Simulation summary

With r²SCAN+rVV10, we obtain for 1T-HfSe<sub>2</sub> monolayer, free-standing, with one top-side Se point vacancy and one Ir atom (adsorbed from above) (remark: the spin state depends on the k-mesh) a Hirshfeld spin moment of Ir of 0.02 μB and a total spin moment M<sub>tot</sub> of 1 μB.